At the HSE06 hybrid DFT level, ZrTiP2O (C2/m) shows an atomic volume of 17.2 A^3/atom. At the DFT (PBEsol) level, Hf2O (P-3m1) (on the lattice of Ti2O) shows a density of states within about 0.2 eV of the Fermi energy of 0.218 states/eV per atom, a mean Fermi velocity ⟨vF⟩ of 6.401 10⁵ m/s, a directionally averaged bare plasma frequency of 4.843 eV, an in-plane Drude plasma frequency of 3.942 eV, an ωp ∥ c of 6.267 eV and a directionally averaged resistivity–mean free path product of 15.61 10⁻¹⁶ Ω m². At the r2SCAN meta-GGA level, InTi4GeC2 (P-6m2, #187) shows a ρ(300 K) of 20.4 uOhm cm. At the MACE-MPA-0 (machine-learned potential) level, GaInAl2PSb3 (Amm2, #38) shows a formation enthalpy of -0.16 eV per atom. At the DFT (PBEsol) level, Mg3O2Se (Cc, #9) shows an electron band mass of 0.22 m0. According to DFT-LDA, HgAs2 (P-3m1, #164) has a bulk modulus of 51 GPa. According to optB88-vdW, Ba2GeSiN4 (I-4) has a formation enthalpy of -1.10 eV per atom. According to r2SCAN meta-GGA, Cd4SbAsCl2 (I-4, #82) has an atomic volume of 31.1 A^3/atom. According to HSE12, CaH2 (P42/mnm) has a calculated direct gap Eg,dir of 4.444 eV. According to r2SCAN+SOC, Ta4Ti (R-3m, #166) has a density of states within about 0.2 eV of the Fermi energy of 1.490 states/eV per atom. At the r2SCAN meta-GGA level, PtBe5 (F-43m, #216) (-3.6% (001) biaxial strain, out-of-plane dimension fixed) shows a mean nearest-neighbour distance of 2.143 angstrom, a shortest Be nearest-neighbour distance of 2.018 angstrom and a distance from beryllium to the furthest atom in its first coordination sphere of 2.521 angstrom. At the MS0 level, Ba2Te2SeS (P1, #1) shows an atomic volume of 37.2 A^3/atom. At the WC level, In7N3As3Sb (Imm2, #44) (uniaxially strained by -0.8% along [001]) shows a density of states within about 0.4 eV of the Fermi energy of 0.154 states/eV per atom. At the DFT (PBEsol) level, AgBa2O2I (R-3m, #166) shows a direction-averaged n(0) of 2.055 and a birefringence n∥ − n⊥ relative to the optic axis of -0.008. At the SevenNet-l3i5 (machine-learned potential) level, SrAg4 (I4/mmm) shows a bulk modulus of 56 GPa. At the HSE06 hybrid DFT level, Zn4FeMn (P4/mmm, #123) (uniaxially strained by +0.8% along [100]) shows an atomic volume of 14.6 A^3/atom. According to AM05, IrTa (P4/mmm, #123) has a Debye temperature from elastic constants of 333.1 K. At the HSE06+D3(BJ) level, LiS8 (P-1, #2) (pressurized to 6 GPa) shows an atomic volume of 16.9 A^3/atom. At the HSE06 hybrid DFT level, ScZrIr2 (C2/m) shows a density of states within about 0.4 eV of the Fermi energy of 0.358 states/eV per atom. At the r2SCAN meta-GGA level, Sn2C (Fm-3m, #225) shows a density of states within about 0.2 eV of the Fermi energy of 0.273 states/eV per atom and a mean Fermi velocity ⟨vF⟩ of 7.891 10⁵ m/s. At the TPSS level, Cs2SF4Cl2 (I4/m, #87) (same cell size and shape as Cs2SeF4Cl2) shows a calculated direct gap Eg,dir of 2.287 eV. According to DFT (PBEsol), VWNbC3 (Cm, #8) (remark: without LO-TO splitting) has a highest-frequency Γ mode without LO–TO splitting of 717 cm-1. According to DFT (PBEsol), AlCuPtZr (F-43m, #216) has a stiffness matrix element C44 of 37.45 GPa, a directionally averaged bare plasma frequency of 2.857 eV, a directionally averaged resistivity–mean free path product of 23.32 10⁻¹⁶ Ω m², a VRH Poisson's ratio of 0.422, a polycrystalline longitudinal elastic wave velocity vl of 4.540 km/s and an aggregate shear-wave velocity VS of 1.671 km/s. At the MACE-MPA-0 (machine-learned potential) level, SnO2 (I-4, #82) (remark: without LO-TO splitting) shows a highest-frequency Γ mode without LO–TO splitting of 736 cm-1. As measured, SnO2 (rutile, P42/mnm) has a highest zone-centre phonon of 782 cm⁻¹ (single crystal, B2g). At the PET-OMat-S (machine-learned potential) level, ZrY2P3 (I4/mmm, #139) (+1% (001) biaxial strain, out-of-plane dimension fixed) (remark: without LO-TO splitting) shows a highest-frequency Γ mode without LO–TO splitting of 323 cm-1. At the r2SCAN meta-GGA level, YScN2 (Pmmn) (+1.5% biaxial strain in the (001) plane, other dimensions held) shows a strain energy of 7.855 meV/atom and an average in-plane stress (tensile positive) of 6.547 GPa. According to r2SCAN meta-GGA, Sr3La4O9 (R3) has a calculated energy gap of 3.53 eV. According to MACE-MPA-0 (machine-learned potential), Rb3CsH4Se4 (P1, #1) (remark: doubtful: it relaxed to a cell whose proportions differ from the given one's by over 8%) has an atomic volume of 30.5 A^3/atom. According to DFT (PBEsol), Al4NP3 (Amm2, #38) (remark: without LO-TO splitting) has a highest-frequency Γ mode without LO–TO splitting of 555 cm-1. At the DFT (PBEsol) level, HgGa2Se2 (R-3m) (remark: doubtful: it relaxed to a cell whose proportions differ from the given one's by over 8%) shows a formation enthalpy of -0.39 eV per atom. At the PET-OMat-S (machine-learned potential) level, NiCuMoTi3 (I4/mmm, #139) (remark: doubtful: the cell and its end members may not have kept one structure) shows a mixing energy relative to Ti3MoCu2 and Ti3MoNi2 in the P4/mmm structure of -0.552 meV/atom. At the HSE06 hybrid DFT level, Zn2Au2MgSr (P-3m1, #164) shows a formation enthalpy of -0.52 eV per atom.